Simulation summary

At the PBE level, cubic Cs$_{2}$NaCoF$_{6}$ [Fm$\bar{3}$m, cubic] (uniaxial strain ∥ [111]: -1.5%) shows a magnetic moment per atom of 0.40 Bohr magnetons per atom.